Simulation summary

Ta3Mo2VC6 (Pm, monoclinic), -4.5% (100) biaxial strain, out-of-plane dimension fixed; SevenNet-0 (machine-learned potential); strain energy: 99.17 meV atom⁻¹; average in-plane normal stress (+ tensile, − compressive): -37.30 GPa
ordered W0.5Mo0.5STe (P3m1, trigonal), biaxial ε∥ = +4.5%, (0001) plane; PBE+D3(BJ); strain energy: 51.09 meV atom⁻¹; average in-plane normal stress (+ tensile, − compressive): 8.288 GPa
CoAuCuIn (F-43m, cubic), biaxial ε∥ = -3.6%, (110) plane; PET-OMat-S (machine-learned potential); strain energy: 31.33 meV atom⁻¹; average in-plane normal stress (+ tensile, − compressive): -10.03 GPa
CdZnO2 (R3m), +1% biaxial strain in the (11-20) plane, other dimensions held; DFT-PBE; strain energy: 1.967 meV atom⁻¹; average in-plane normal stress (+ tensile, − compressive): 2.350 GPa
Hf2NbO6 (P-3m1, trigonal), +3% (0001) biaxial strain, out-of-plane dimension fixed; DFT-r2SCAN (remark: doubtful); strain energy: 32.31 meV atom⁻¹
ordered W0.5Mo0.5Se1.5Te0.5 (P3m1, trigonal), ε_[0001] = -2.4%, uniaxial; PET-OMAD-S+D3(BJ) (machine-learned potential); strain energy: 3.363 meV atom⁻¹; σ_uniaxial (tensile > 0): -2.525 GPa
rhombohedral germanium telluride, ε_[0001] = +2.4%, uniaxial; RPBE; strain energy: 0.661 meV atom⁻¹; σ_uniaxial (tensile > 0): 0.423 GPa
SnCSi2O8 (C2, monoclinic), biaxial ε∥ = -1.5%, (001) plane; DFT (LDA) (remark: doubtful: it includes the strain energy of another functional's geometry); strain energy: -5.030 meV atom⁻¹
lacunar spinel V4GaS8 (F-43m, cubic), ε = +2.4% along [001], all other strain components zero; CHGNet 0.3.0 (machine-learned potential); strain energy: 2.317 meV atom⁻¹; σ_uniaxial (tensile > 0): 1.696 GPa
W2MoSi6 (C222), -3% biaxial strain in the (010) plane, other dimensions held; DFT-PBEsol; strain energy: 48.14 meV atom⁻¹; average in-plane normal stress (+ tensile, − compressive): -20.64 GPa
ordered Sn0.75Si0.25O2 (C2/m, monoclinic), biaxial ε∥ = +1%, (001) plane; PET-OMAD-S (machine-learned potential); strain energy: 2.044 meV atom⁻¹; average in-plane normal stress (+ tensile, − compressive): 2.952 GPa
ordered In0.25Ga0.5Al0.25Sb (R3m, rhombohedral), ε_[0001] = +1.5%, uniaxial; DFT-PBEsol; strain energy: 1.754 meV atom⁻¹; σ_uniaxial (tensile > 0): 1.276 GPa